DFT results

[r2SCAN+rVV10] rhombohedral cesium dichloroiodide (01-12)/cubic strontium titanate (110) interface: work per unit area to separate the interface into two free surfaces = 0.425 J m⁻², minimum distance across the interface d_min = 2.79 Å, interface dipole potential = -0.505 eV
[r2SCAN+rVV10] titanium nitride (001)/hafnium oxide (210) (polar orthorhombic hafnia type) (remark: this method failed a lab check: a work of adhesion's change between two substrates): reversible work per unit area to separate the interface into two free surfaces = 1.21 J m⁻², Wad (capped at 2γ_metal) = 1.21 J m⁻², contact angle θ = 109 deg
[r2SCAN+rVV10] titanium disilicide (010) [Cmcm]/orthorhombic Cd2GeAs4(001) interface (remark: this method failed a lab check: work of separation): work per unit area to separate the interface into two free surfaces = 1.68 J m⁻²
[r2SCAN+rVV10] hexagonal yttrium disilicide (10-10)/cubic LiTl(110) interface: work per unit area to separate the interface into two free surfaces = 1.21 J m⁻², minimum distance across the interface d_min = 2.49 Å, contact potential Vc = 0.990 eV